- polar Pca2₁ Hf0.5Zr0.5O2 containing La on 6.25% of cation sites together with compensating O-site vacancies on 1.56% of O sites, biaxially strained (+2%) (001) film, single Hf15Zr15La2O63 SQS, coherent polarization reversal through the tetragonal structure: r²SCAN+rVV10 (remark: the tetragonal structure is no minimum here, so the path may pass by others) mean anion shift relative to the cation sublattice 0.471 Å, effective charge of an anion over its travel -1.87 e
- perovskite NaTaO3, (001) film at -3% biaxial strain, space group Pna21, pseudocubic axes a ≤ b, single domain at 0 K and fixed strain: DFT-LDA (remark: the same calculation in r2SCAN+rVV10 missed its lab check; the cell is polar, so this may be a frozen ferroelectric's response; the soft mode is very sensitive to the pseudopotentials) directionally averaged static relative permittivity ε_r 101, static out-of-plane permittivity 202, static dielectric tensor component ε_aa 49.9, total (electronic + ionic) dielectric constant along b 49.9, static dielectric constant along c 202
- hydrogenated amorphous silicon nitride (SiN:H) with 20% H (modelled as Si44N62H26), one NH3 molecule, at one cell's bottleneck, in a ring of 6 Si and 6 N atoms, centred 2.03 Å from the nearest atom of the undisturbed glass, closest contact H to N 1.49 Å, at the transition state: r²SCAN+rVV10 (remark: the glass is a bond-switching model; for the intact gas, which may also react with the glass; a lower path may be missing) net Bader charge on the molecule -0.07 e, internuclear distance of the longest bond in the molecule 1.048 Å, max. glass-atom displacement 0.53 Å, glass strain energy 1.19 eV
- a-InGaZnO4 (6.9 OH/nm²), N atom (bonded to 2 C, and to Zn of the surface) of intact adsorbed pyridine, adsorbed at a surface density of 0.86 × 10¹⁴ per cm²: HSE06 ΔSCF on r²SCAN+rVV10 geometries (remark: its lab check passed, but had no case like this; one small patch, and a learned potential made the glass; the surface is metastable, as it has a lower form; a bond of the surface opens) N 1s core-electron binding energy (CEBE) from the adsorbate-free substrate's vacuum level on a scale anchored to one measured line 404.77 eV
- bare r-TiO2(110) (r = rutile), ligand transfer O* + Hacac → O-H* + acac*, which hands acac to a top Ti atom (originally bonded to 5 O), 1.15 nm² slab cell: HSE06-D3(BJ)//r²SCAN+rVV10 (remark: not checked against measurements; sensitive to the slab's thickness) energy barrier from the adsorbed state 0.36 eV, E_TS − E_separated reactants -1.33 eV, reverse activation barrier, E_a,rev 0.98 eV, effective barrier, defined as the largest rise from any state to a later state 0.36 eV
- Si3H8(a) + Br(a) → SiH3SiH2SiH2(a) + HBr(a) on NbSi2(10-12) (Si-terminated): optB88-vdW//rev-vdW-DF2 (remark: the same calculation in rev-vdW-DF2 missed its lab check; only an estimate, as no saddle converged) E_TS − E_IS, with the reactants adsorbed separately as the initial state 1.57 eV
- amorphous HfO2 with 6.7 OH per nm², reaction MoO2Br2 → MoO2Br* + Br*, 1.19 nm² cell, gas at 10 Pa: transition-state theory on rev-vdW-DF2//r²SCAN+rVV10 (remark: this method missed its lab check on sticking probabilities; a lower path may exist; one patch of a glass that a learned potential made; other bonds change too; the product can fall back, so it assumes a further step that takes 1 s; the saddle may be that of another motion; with estimated vibrations) log10 of the site-normalized net reaction rate in s⁻¹ at 150 °C, with competing channels neglected -1.7, log10 of the site-normalized net reaction rate in s⁻¹ at 250 °C, with competing channels neglected -1.8, log10 of the site-normalized net reaction rate in s⁻¹ at 350 °C, with competing channels neglected -3.6, log10 of the site-normalized net reaction rate in s⁻¹ at 450 °C, with competing channels neglected -5.0
- formation of cyclo[C(CC)CHCHCHCH]* and H* from cyclo[C(CHC)CHCHCHCH]* on the Mo(110) facet: rev-vdW-DF2 C-H bond length in the transition state (breaking bond) 1.52 Å, TS imaginary mode frequency with a frozen slab (absolute value) 1045 cm-1, q_Bader(ads) at the TS -1.92 e, ZPE correction to the forward barrier -0.14 eV
- F-43m InP host with silicon incorporated at 3.12% of the indium lattice positions (6.1×10²⁰ cm⁻³), regular array of uncharged dopant atoms, r2SCAN+rVV10-optimized cell of the undoped host, spin-orbit effects omitted: HSE06 on r²SCAN geometries (remark: this method missed its lab check; the sampled k-points may miss some valleys) optical bandgap increase of the undoped host with as many excess electrons in a homogeneous neutralizing background 1.061 eV, m*_e,opt of the undoped host at matched carrier density with jellium compensation 0.266 m_0, unscreened free-carrier plasma energy of the undoped crystal with as many electrons and a uniform neutralising background 1.78 eV
- short-circuited NbN(111)/HfO2(001)/NbN(111) capacitor with a polar Pca2_1 film and Nb-terminated electrodes, abrupt monodomain MFM stack, ferroelectric of 8 cation layers, rs-NbN strained to its lattice, P with respect to cubic fluorite: spin-polarized r²SCAN+rVV10 on geometries relaxed without spin (remark: the same calculation in HSE06 missed its lab check) n-type Schottky barrier with polarisation pointing away from the interface 1.39 eV, Schottky barrier for electrons Φ_Bn (P toward the contact) 2.04 eV, p-type Schottky barrier with polarisation pointing away from the interface 3.62 eV, hole Schottky barrier height with polarization pointing toward the interface 2.97 eV
- Si40C44H60 model of a-SiC:H at 42 at% H, reaction Si-Si + HF → Si-F + H-Si of one molecule with one Si-Si bond, scission of a representative 2.48 Å Si–Si bond, attacked end attached to 3 C and 1 Si, leaving end to 3 C and 1 Si at 99°, 107° and 110° relative to the scissile bond: PBE0-D3(BJ) on r²SCAN+rVV10 geometries (remark: the same calculation in r2SCAN+rVV10 missed its lab check on reaction energies; the glass is a bond-switching model) overall reaction energy from the free gas molecule and guest-free glass to the product (negative if downhill) 0.26 eV
- V-doped 2H-MoSe2 (P63/mmc, 12.5% of Mo sites substituted, 2.0×10²¹ cm⁻³), ordered uncharged dopants in a bulk layered crystal, r2SCAN+rVV10-optimized lattice of the undoped material, spin-orbit effects ignored: TASK on r²SCAN+rVV10 geometries (remark: not checked against measurements) doping-induced shift of the lowest level of the split valence band edge (minority spin) -0.524 eV, spectral weight of the lowest minority-spin level formed by the splitting of the top of the valence band 20 %, change in energy with doping of the next-to-lowest level split from the top of the valence band, for minority spin 0.362 eV, spectral weight of the next-to-lowest minority-spin level formed by the splitting of the top of the valence band 79 %
- H⁻ production by DEA to gas-phase MoH2F2 with MoHF2 as the neutral fragment: CCSD(T)//ωB97X-D3(BJ) (remark: not checked against measurements; a ground state's spin is unsure) thermochemical reaction threshold ΔE(0 K) 1.84 eV
- Si-I, antimony-silicon pair (Sb_{Si}–Si_{i}), charge 0, spin 1/2, about Cs symmetry, nucleus: Si with 4 Si at 2.30 to 2.36 Å, 3.69 Å from the atom with the most spin, mean of 2 alike: DD-PBE0 on HSE06 geometries (remark: the isotropic part lacks core polarization) ²⁹Si Fermi contact term -34.3 MHz, b(²⁹Si) (A∥ = a + 2b) -1.94 MHz
- SiO2 on fully strained Si0.75Ge0.25(110) (a_∥ = a_Si), Si dangling bond (backed by three Si, a centre of the Pb family) near the interface, 0.9 Å into the Si0.75Ge0.25 from interface 1, total charge 0, reaction: Si• + H2 → Si-H + H: r²SCAN+rVV10 (remark: one path at one site in one model; the released atom ends up bonded, not free; the reactants have a lower arrangement; the products have a lower arrangement; the same calculation in HSE06 missed its lab check) energy of the final state relative to the initial state 0.17 eV
- annealed hcp Ru(11-20) surface with 7.5 randomly deposited F atoms per nm², average of 2 samples, 80 Å² surface supercell: DFT (r2SCAN) average Ru-F bonding distance, added atoms to substrate atoms 2.08 Å